Computed values

Task: estimate the HSE06 result for HoIBr2 (C2/m) (remark: 4f levels left out).
Answer: calculated energy band gap 4.2 eV

Q: What does r2SCAN give for intermetallic ScCuZn (Amm2)?
A: The ε′(633 nm) is -7.7 and the imaginary part of the dielectric constant at a wavelength of 633 nm is 14.

Task: estimate the r2SCAN result for intermetallic Ag3Ga (P-6m2).
Answer: ρλ along the worst axis 11.8 ×10⁻¹⁶ Ω m²

Task: estimate the HSE06 result for the sodium antimonide NaSb (P2_1/c).
Answer: calculated energy band gap 0.9 eV
In the lab, NaSb (P21/c) shows a band gap of 0.8 eV (monoclinic, approximate).